Computed values

## GaAlNSb (P3m1)
DFT-PBE results
formation energy: 0.1 eV atom⁻¹

## V2MoRu3Si3 (Amm2)
r2SCAN+rVV10 results
remark: doubtful: it includes the strain energy of another functional's geometry
formation energy: -0.4 eV atom⁻¹

## CoFe (Cmmm)
DFT-r2SCAN results
remark: doubtful: it includes the strain energy of another functional's geometry
formation energy: -0.1 eV atom⁻¹

## ordered GaP0.625As0.25Sb0.125 (R3m)
PBE+D3(BJ) results
remark: doubtful: it includes the strain energy of another functional's geometry
formation energy: -0.3 eV atom⁻¹

## Y3InGaN5 (R3m)
SevenNet-l3i5 (machine-learned potential) results
formation energy: -1.0 eV atom⁻¹

## ZrNb3Si4 (Pm)
RPBE results
formation energy: -0.6 eV atom⁻¹

## Ni3AuCu2Sn2 (Pm)
revPBE results
formation energy: 0.0 eV atom⁻¹

## CsBaBr3 (Pnma)
DFT-PBEsol results
formation energy: -2.2 eV atom⁻¹